DFT results

Compound & Symmetry & Functional & K0 [GPa] & experiment \\
\hline
Ba2CaGa2 & R-3m, #166 & DFT-r2SCAN & 22 & - \\
Ca2Cu3AuGa4 & P-4m2, #115 & DFT-r2SCAN & 80 & - \\
ScAuGa & P-62m, #189 & DFT-r2SCAN & 116 & - \\
RbK2BiSe3 & P213, #198 & r²SCAN+rVV10 & 17 & - \\
LaScCu2Si2 & P-3m1 & DFT-r2SCAN & 100 & - \\
C12H18Cl2N2O2 & P-1, #2 & r²SCAN+rVV10 & 14 & - \\
Cu3O2(PO4) & Cmc21, #36 & DFT-r2SCAN & 56 & - \\
SiCH2Cl3 & P21/c & r²SCAN+rVV10 & 9 & - \\
La4B2N5 & C2/m & DFT-r2SCAN & 138 & - \\
La5Ru3Al2 & I213, #199 & DFT-r2SCAN & 72 & - \\
K2W2O7 & P21/c, #14 & DFT-r2SCAN & 60 & - \\
fluorapatite (Ca5(PO4)3F) & - & DFT-r2SCAN & 95 & bulk modulus 94 GPa (fluorapatite, mineral, ultrasonic) \\
Y3RhIr2ZnIn2 & Amm2, #38 & DFT-r2SCAN & 115 & - \\
Sr2GeS4 & Ama2, #40 & r²SCAN+rVV10 & 40 & - \\
Y2Pt3Ge & R-3m, #166 & DFT-r2SCAN & 159 & - \\
ScHf4C3N2 & R-3m & DFT-r2SCAN & 244 & - \\
CrMnCoGa & F-43m, #216 & DFT-r2SCAN & 124 & - \\
MgAg2Zn10 & Fmmm & DFT-r2SCAN & 86 & - \\
Sc2S3 & P-1, #2 & DFT-r2SCAN & 64 & - \\
C16H24N6O8 & P-1, #2 & r²SCAN+rVV10 & 30 & - \\
Ba3Pd2Sb4 & C2/m & r²SCAN+rVV10 & 49 & - \\
Ba3InS4Cl & I4/mcm, #140 & r²SCAN+rVV10 & 44 & - \\
Nb6AuIn & Pm-3 & DFT-r2SCAN & 178 & - \\
ZrTi2Pd4P4 & Pm, #6 & DFT-r2SCAN & 154 & - \\